Computed values

Q: What does r²SCAN+rVV10 give for a surface Cl atom (bonded to Cl and Ti; 0.2 Å above the adsorbate-free surface's top heavy atom) beside reacted F2 (split into 2 × F (on Ti)) on chlorinated rutile TiO2(110), with 2.6 terminal Cl and 2.6 bridging Cl per nm² (adsorbed at an areal density of 0.87/nm²) (remark: other products may be lower)?
A: The Cl–Cl bond length is 2.11 Å and the length of the Cl–Ti bond is 2.93 Å.